harmonic transition-state theory on rev-vdW-DF2 gives CH3NH2_ads → CH3NH_ads + H_ads on silicon-terminated tetragonal MoSi2(112) (remark: this method missed its lab check on barriers) a lg(k_fwd/s⁻¹) at 200 °C of 5.1, a lg(k_fwd/s⁻¹) at 300 °C of 6.4, a lg(k_fwd/s⁻¹) at 400 °C of 7.4, a log10 kb (s⁻¹ per site, unit coverages) at 300 °C of 0.5 and a log10 of the fraction of gas-phase collisions with the surface that lead to reaction at 300 °C of -0.3.
rev-vdW-DF2//r2SCAN+rVV10 gives AlMe2Cl adsorbed on bare α-MoO3(010) (coverage 0.77 per nm², reacted: its Al on 2 O, rearranged, and in the adsorbate 1 Al-C bond opened and 1 C-C bond formed) (remark: not checked against measurements; electrons probably enter the slab's conduction band, so it's sensitive to the cell and method; counts from the monomer, though the vapour can be largely dimers; other products may be lower) a reactive chemisorption energy, gas-phase reference (negative = exothermic) of -2.81 eV.
LAK on r2SCAN geometries gives InAs:Be (F-43m, [Be] = 1.1×10²¹ cm⁻³, 6.25% of the In sublattice) (periodically repeated neutral impurity, at the pure host's r2SCAN+rVV10 lattice constants, SOC not included) (remark: the same calculation in HSE06 missed its lab check) an absorption-edge blueshift of 0.555 eV, a m*_opt (holes) of 0.534 m₀ and a Drude plasma frequency of 1.69 eV.
rev-vdW-DF2 predicts that the reaction Ru(EtCp)2* → Ru(EtCp)* + (EtCp)* on Ru/Si-terminated CsCl-type RuSi(110) (remark: this method puts whole depositions too far uphill) has a reaction energy relative to isolated adsorbed species, without coadsorbate interactions of -0.88 eV.